Computed values

formula  space group  case  theory  remark  result
Zr(10-11)/Ca3SiO(110)  -  -  r2SCAN+rVV10  this method failed a lab check: work of separation  work of separation per unit area 1.66 J/m^2
body-centered cubic W(111)/Sb(0001)  -  -  r2SCAN+rVV10  -  work of separation per unit area 2.76 J/m^2; minimum interfacial distance 2.75 Å; contact potential difference Φ(W) − Φ(Sb) 0.0508 eV
Zr3GeO8  #121  -  r2SCAN  -  K_0 219 GPa
Bi4Au3Cs2  #69  -  r2SCAN  -  ρ 8.36 g/cm³; formation energy with respect to competing phases 32 meV per atom; atomization energy per atom 2.59 eV atom⁻¹; density of states at the Fermi level 0.33 per eV per atom
film of Cr on BeTe(001)  -  -  r2SCAN with HSE06 band edges  this method failed a lab check: a barrier's change between two contacts on one III–V crystal; this method failed a lab check: a barrier's change between two nitrides or other such compounds on Si or Ge  electron barrier height 2.32 eV; hole barrier height 0.0872 eV
Cu3VSe4(110)/BiAlO3(11-20)  -  -  r2SCAN+rVV10  -  minimum interfacial distance 1.89 Å
Zn3Co2Hf3  #189  partner: MgO(001), face: (1 1 0)  a learned potential, on a structure that it relaxed and DFT didn't  -  MLIP work of adhesion to MgO(001) (MLIP-relaxed structure, no DFT relaxation) 0.97 J/m^2
LiGeS2  #2  -  HSE06  -  calculated energy band gap 2.98 eV
BiOCl monolayer/Sb(01-12)  -  -  r2SCAN+rVV10  -  work of adhesion W_adh for rigid separation 0.247 J/m^2; interlayer spacing at the contact 3.37 Å; WF of the contact 4.20 eV; ΔE_vac on adding the sheet 0.242 eV
MoO3(100)/YCuS2(100) interface, coincidence cell 2  -  -  r2SCAN+rVV10 with HSE06 band edges  -  band offset VBM(MoO3) − VBM(YCuS2) -2.46 eV; band offset CBM(MoO3) − CBM(YCuS2) -1.91 eV
In(001)/VRh3(100), coincidence cell 2  -  -  r2SCAN+rVV10  -  work of separation per unit area 3.25 J/m^2; minimum interfacial distance 2.66 Å; contact potential difference Φ(In) − Φ(VRh3) -0.587 eV
Ag2O(110)/SnO2(100) interface  -  -  r2SCAN+rVV10 with HSE06 band edges  -  band offset VBM(Ag2O) − VBM(SnO2) 2.06 eV; band offset CBM(Ag2O) − CBM(SnO2) 0.235 eV